CuBSeS in I2₁2₁2₁ | DFT-HSE06 | calculated energy gap: 2.58 eV
magnesium mercury beryllium sulfide Mg₈Hg₃BeS₁₂ in P1 | r2SCANh | ΔH_f: -1.26 eV per atom
MnAlSiO₅ in Pnnm, V_O⁰ | r2SCAN+U | net moment change per monovacancy (ΔM_vac): 0.00 μ_B
Ag₄BeGa₃(SO₄)₈ in P1 | r2SCANh (remark: the magnetic order is undecided) | magnetization M: 0.02 μB per atom
lanthanum thulium niobium oxide La₇TmNb₂₄O₇₂ in Cm | DFT-r2SCAN | volume: 14.0 Å³/atom
zirconium niobium carbide ZrNbC₂ in R3̄m, V_C⁰ | DFT-r2SCAN | vacancy formation energy of the most electronegative element: 0.65 eV | net moment change per monovacancy (ΔM_vac): 0.00 μ_B
AgInTeS in I2₁2₁2₁ | DFT-HSE06 | magnetization M: 0.00 μB per atom
Ag3Tl3P2 in R-3m | r2SCAN+rVV10 | crystal density: 8.73 g/cm3 | crystal binding energy relative to isolated atoms: 2.87 eV per atom | N(E_F): 0.06 per eV per atom
yttrium beryllium sulfide Y₅BeS₄ in I4/m | DFT-r2SCAN | G: 56 GPa | modulus of elasticity in tension: 139 GPa
tetragonal double perovskite Sr₂GaSbO₆ | r2SCAN for the defects, against the other code's G0W0 band edges | p-type Fermi-level pinning energy relative to the G₀W₀ valence band maximum: 2.04 eV | depth of the n-type pinning level below the G₀W₀ quasiparticle CBM: -0.11 eV
Ni₂Pt₇ intermetallic in P3̄1m, V_Ni⁰ | DFT-r2SCAN | net moment change per monovacancy (ΔM_vac): 2.03 μ_B
Bi₂(SO₄)₃ in C2/c, (201̄) surface | band alignment in G0W0 (on r2SCAN's bands) | ionisation energy of the most stable surface (G₀W₀): 10.04 eV | G0W0 electron affinity: 2.95 eV